GaTi2Ge2Sb (#63) by r2SCAN meta-GGA → density 6.88 g/cm³, energy above competing phases 90 meV/atom, cohesive energy 4.18 eV/atom, states at Fermi level 0.53 per eV per atom
SnPd3GeSb (#62) by r2SCAN meta-GGA → density 9.29 g/cm³, cohesive energy 4.06 eV/atom, states at Fermi level 0.364 per eV per atom
K3SbO (#1) by r2SCAN meta-GGA → density 2.67 g/cm³, energy above competing phases 26 meV/atom, cohesive energy 2.64 eV/atom
Ta4CoSe2 (I4/mmm) by r2SCAN+rVV10 → density 12.52 g/cm³, cohesive energy 6.59 eV/atom, states at Fermi level 0.679 per eV per atom
CeTeBr (#62) by r2SCAN+rVV10 → density 5.51 g/cm³, energy above competing phases 43 meV/atom, cohesive energy 4.67 eV/atom
MnRuOsSn (F-43m) by r2SCAN meta-GGA → density 12.85 g/cm³, cohesive energy 5.26 eV/atom, states at Fermi level 0.61 per eV per atom
Be5Cd2Hg3Te10 (#5) by r2SCAN+rVV10 → density 6.43 g/cm³, energy above competing phases 15 meV/atom, cohesive energy 2.84 eV/atom
Zr4Hf2C4O3 (#11) by DFT (PBEsol) → density 8.59 g/cm³, energy above competing phases 86 meV/atom, states at Fermi level 0.19 per eV per atom
YCu3Ti4O12 (Im-3) by r2SCAN meta-GGA → density 5.43 g/cm³, energy above competing phases 32 meV/atom, cohesive energy 6.09 eV/atom, states at Fermi level 0.27 per eV per atom
ordered CdTe0.125S1.875 (#146) by r2SCAN+rVV10 → density 4.83 g/cm³, energy above competing phases 48 meV/atom, cohesive energy 2.95 eV/atom
Mg7Al22O40 (C2) by r2SCAN meta-GGA → density 3.58 g/cm³, energy above competing phases 29 meV/atom, cohesive energy 6.21 eV/atom
MnTb2Se4 (#62) by r2SCAN meta-GGA → density 5.83 g/cm³, energy above competing phases 14 meV/atom
BaLaSiN3 (Cmce) by r2SCAN+rVV10 → density 6.10 g/cm³, energy above competing phases -32 meV/atom, cohesive energy 5.79 eV/atom
NbLiO2 (#160) by r2SCAN meta-GGA → density 5.69 g/cm³, energy above competing phases 26 meV/atom, cohesive energy 6.00 eV/atom
TiGeO4 (#119) by r2SCAN meta-GGA → density 4.65 g/cm³, energy above competing phases 57 meV/atom, cohesive energy 5.84 eV/atom
beta-GeS2 by r2SCAN+rVV10 → density 2.93 g/cm³, energy above competing phases 8 meV/atom, cohesive energy 3.80 eV/atom; vs lab value: density = 2.935 g/cm³ (α (high-temperature form)); GeS2 (phase not stated): cohesive energy = 3.63 eV per atom (heats of formation)
CsNb3SnSb4 (P6/mmm) by r2SCAN+rVV10 → density 6.36 g/cm³, energy above competing phases 22 meV/atom, cohesive energy 4.35 eV/atom, states at Fermi level 0.26 per eV per atom
ZrMnGe (I4/mmm) by r2SCAN meta-GGA → density 6.99 g/cm³, energy above competing phases 45 meV/atom, cohesive energy 4.93 eV/atom, states at Fermi level 0.72 per eV per atom
ordered Ge0.75Si2.25N4 (#174) by r2SCAN meta-GGA → density 3.80 g/cm³, energy above competing phases 7 meV/atom, cohesive energy 5.65 eV/atom
1T-PdTe2 by r2SCAN+rVV10 → density 8.18 g/cm³, energy above competing phases -52 meV/atom, cohesive energy 3.50 eV/atom, states at Fermi level 0.47 per eV per atom; vs lab value: density = 8.3 g/cm³ (Cd(OH)2 (C6) type, single crystal, X-ray density)
MoTaTe4 (#31) by r2SCAN+D4 → density 8.30 g/cm³, energy above competing phases 8 meV/atom, states at Fermi level 0.39 per eV per atom
Sr3P2H4 (C2/m) by r2SCAN+rVV10 → density 3.14 g/cm³, energy above competing phases 24 meV/atom, cohesive energy 3.29 eV/atom
Ti3B16O6N16 (#147) by r2SCAN meta-GGA → density 2.58 g/cm³, energy above competing phases 43 meV/atom, cohesive energy 6.81 eV/atom
LiSr2IrO6 (P1) by r2SCAN meta-GGA → density 5.51 g/cm³, energy above competing phases 161 meV/atom, cohesive energy 4.79 eV/atom
Mg6B14O30S (#146) by DFT (PBEsol) → density 2.95 g/cm³, energy above competing phases 16 meV/atom
LiZn4AuSi4F30 (P-1) by r2SCAN+rVV10 → density 4.41 g/cm³, energy above competing phases 13 meV/atom, cohesive energy 4.26 eV/atom
Sn3InNi4TaHf3 (#115) by r2SCAN meta-GGA → density 10.70 g/cm³, energy above competing phases 34 meV/atom, cohesive energy 5.35 eV/atom
TiTcO4 (P-421m) by r2SCAN meta-GGA → density 5.40 g/cm³, energy above competing phases 8 meV/atom, cohesive energy 6.21 eV/atom
AuW2Ti (#129), no spin by r2SCAN meta-GGA → density 15.52 g/cm³, cohesive energy 6.19 eV/atom, states at Fermi level 0.881 per eV per atom
Zn5CaSr3Na2Si5 (#160) by r2SCAN+rVV10 → density 3.80 g/cm³, cohesive energy 3.08 eV/atom, states at Fermi level 0.182 per eV per atom
Bi2Mg9O9 (Cmme) by r2SCAN meta-GGA → density 5.03 g/cm³, energy above competing phases 101 meV/atom, cohesive energy 4.85 eV/atom, states at Fermi level 0.03 per eV per atom
Zr4Mn3Fe3Ni2 (R-3m) by r2SCAN meta-GGA → density 7.34 g/cm³, energy above competing phases 57 meV/atom, cohesive energy 4.84 eV/atom, states at Fermi level 0.84 per eV per atom